DFT results

Calculations on Pd_Pt in PtCuAl3 intermetallic (P3m1, No. 156) (under +2% of biaxial strain in the (0001) plane, 1 in 9) with GGA-PBE yield a lattice parameter a of 4.325 Å, a lattice constant c of 5.036 Å, an avg. dopant–NN distance (11 neighbors) of 2.693 Å and a relative change in volume per atom of 0.004 %.

Calculations on Ca substituting for Y (site 1 of 2) in Y2Sc2AlN5 (R3m) (1 in 6) with GGA-PBEsol yield a lattice parameter a of 3.228 Å, a lattice constant c of 39.34 Å, an avg. dopant–NN distance (6 neighbors) of 2.420 Å and a relative change in volume per atom of -0.084 %.